DFT results

Formula; Space group; System; Method; Electron work function [eV]
(101) Ta4N5 surface; I4/m, No. 87; N termination above Ta; r²SCAN; 3.70
(100) Zr3TiO surface; Pm-3m, No. 221; ZrTi termination above Zr2O; r²SCAN; 3.83
Co3Ge4; C2/m; (100) surface, ending in half a plane of Ge over Co; r²SCAN; 4.45
(100) VPt3 surface; Pm-3m, No. 221; 2 Pt termination above VPt; r²SCAN; 5.14
CuCr2S4; Fd-3m; (111) surface, ending in half a plane of Cr over Cu; r²SCAN; 4.85
(0001) Dy2AuAl6Si4 surface; R-3m, No. 166; Al termination above Si; r²SCAN; 4.14
Ti6NbZn5; Cmmm; (021) surface, ending in half a plane of Ti over Zn, Ti and Zn; r²SCAN; 3.69
(0001) Sr4Rh2CuZn surface; P-6m2, No. 187; Sr termination above RhZn; r2SCAN+rVV10; 2.74
ScZn12; I4/mmm; (110) surface, ending in 2 Zn over 2 Zn and 2 Zn; r²SCAN; 4.65
(100) TbCoC2 surface; Amm2, No. 38; half a layer of Tb termination above CoC2; r²SCAN; 2.19
(110) Sc3ZrCu4 surface; P4/mmm, No. 123; Sc3ZrCu4 termination above Sc3ZrCu4; r²SCAN; 3.61
Zr5AlSn3; P63/mcm; (0001) surface, ending in Zr2Al over Zr3Sn3; r²SCAN; 3.27